Q: What does r2SCAN+rVV10 give for MgCdZn2Te4 [I-4]?
A: The formation energy from the elements is -0.64 eV/atom.

Task: estimate the HSEsol result for ZnGaBS4 [I-4].
Answer: formation energy from the elements -0.75 eV/atom

Q: What does GGA-PBE give for CuPt-ordered In2SbAs?
A: The formation energy from the elements is -0.16 eV/atom.

Task: estimate the GGA-PBEsol result for ZrFeH3 [Cmcm].
Answer: formation energy from the elements -0.46 eV/atom

Q: What does r2SCAN meta-GGA give for Cs3MnH5 [I4/mcm]?
A: The formation energy from the elements is -0.26 eV/atom.

Q: What does r2SCAN meta-GGA give for CsKNiAs2 [Cmcm]?
A: The formation energy from the elements is -0.51 eV/atom.

Task: estimate the r2SCAN+rVV10 result for LiPdRhI6 [Fdd2].
Answer: formation energy from the elements -0.48 eV/atom

When Mg3Sb2 (P-3m1) is measured, the formation enthalpy is -300.1 kJ/mol, or -0.6221 eV/atom.
Q: What does r2SCAN meta-GGA give for Mg3Sb2 [P-4m2]?
A: The formation energy from the elements is -0.49 eV/atom.

Q: What does r2SCAN meta-GGA give for Tc2OsC [P3m1]?
A: The formation energy from the elements is -0.06 eV/atom.

Task: estimate the r2SCAN+rVV10 result for Rb2CuNiCl6 [Cmmm].
Answer: formation energy from the elements -1.51 eV/atom

Task: estimate the r2SCAN meta-GGA result for SrCu2PdO4 [P4_2/mmc].
Answer: formation energy from the elements -1.30 eV/atom

Task: estimate the HSE06 hybrid DFT result for tetragonal Na3PS4 [P-42_1c].
Answer: formation energy from the elements -0.98 eV/atom

Q: What does r2SCAN meta-GGA give for Ti3Co4Rh2Sn3 [I4/mmm]?
A: The formation energy from the elements is -0.50 eV/atom.

Task: estimate the r2SCAN+rVV10 result for CaLa2Si2 [P4/mbm].
Answer: formation energy from the elements -0.76 eV/atom

Q: What does r2SCAN+rVV10 give for MgTi2TaN5 [Cm]?
A: The formation energy from the elements is -1.50 eV/atom.

Task: estimate the HSE06 hybrid DFT result for CsNaTe [P4/nmm].
Answer: formation energy from the elements -1.15 eV/atom

Q: What does r2SCAN meta-GGA give for PaPt3 [P63/mmc]?
A: The formation energy from the elements is -1.09 eV/atom.

Task: estimate the r2SCANh result for NaBa3BiO6 [R-3c].
Answer: formation energy from the elements -2.28 eV/atom

Task: estimate the r2SCAN meta-GGA result for TiMnBe4 [F-43m].
Answer: formation energy from the elements -0.30 eV/atom

Task: estimate the DFT-LDA result for WNiB2 [Pnma].
Answer: formation energy from the elements -0.41 eV/atom

Task: estimate the r2SCAN meta-GGA result for Chevrel-phase GdMo6Se8.
Answer: formation energy from the elements -0.84 eV/atom

Q: What does r2SCAN+rVV10 give for Ca2MgS3 [P-3m1]?
A: The formation energy from the elements is -2.20 eV/atom.

Task: estimate the r2SCAN meta-GGA result for SmGa4 [I4/mmm].
Answer: formation energy from the elements -0.44 eV/atom

Q: What does r2SCAN+rVV10 give for ThOsBr [P63/mmc]?
A: The formation energy from the elements is -0.95 eV/atom.